Computed values

Formula & Space group & Case & Functional & Remark & Result \\
\hline
tetragonal ReGe₂ & I4/mmm & - & GGA-PBE & without LO-TO splitting & highest zone-center phonon 253 cm-1 \\
orthorhombic ordered Ge₀.₃Si₀.₇ & Imm2 & +3% biaxial strain in the (001) plane & GGA-PBE & - & energy relative to the unstrained cell 17.27 meV/atom; mean in-plane stress, positive in tension 4.142 GPa \\
Al2SeS & P3m1 & -0.8% biaxial strain in the (0001) plane & HSE & - & calculated smallest direct gap 3.184 eV \\
rhombohedral LaScBiAlO₆ & R3 & -3.6% uniaxial strain along [1-100] & GGA-PBE & - & volume 13.2 Å³/atom \\